| Formula | Symmetry | Theory | Volume [Å^3/atom] |
|---|---|---|---|
| SnBi3AsS7 | Cm | GGA-PBEsol | 23.8 |